Simulation summary

[r²SCAN] Ti8O13 in R-3: density = 4.08 g cm⁻³, energy relative to the most stable decomposition products = 28 meV atom⁻¹, atomisation energy per atom = 6.72 eV atom⁻¹
[HSEsol] Na2SiTe4 in P21/c: net magnetization = 0.00 μB per atom
[r²SCAN] dipotassium imidodisulfate in C2/c, (010) facet (remark: perhaps lowered by a distortion): surface energy γ = 0.22 J/m²
[r2SCAN+rVV10] Cd4BeTe5 in Imm2: volume = 31.9 Å3/atom
[the RPA on the spins' coupling (on r2SCAN+U's orbitals)] wolframite-type nickel molybdate: E_AFM − EFM (RPA) = -10 meV per magnetic atom
[r2SCAN+U] MgMn2SnO6 in R3: incompressibility = 170 GPa
[HSE06] K6CdF8 in Fm-3m: calculated band gap = 6.82 eV
[r2SCAN+rVV10] silicon monotelluride in R3m: modulus of rigidity = 39 GPa, modulus of elasticity = 91 GPa